| Crystal | Space group | Case | Theory | Remark | Result |
|---|---|---|---|---|---|
| Ag2HgSnSTe3 | Cm, monoclinic | 2 GPa | DFT (PBEsol) | without LO-TO splitting | highest optical phonon frequency at Γ 305 cm⁻¹ |
| stannite Ag2CoSnS4 | - | +0.8% isotropic strain within the (100) plane | PBEsol+DMFT | - | highest long-lived on-site d-electron moment in the paramagnetic (PM) phase 2.838 μ_B; largest instantaneous d-shell magnetic moment 2.878 μ_B |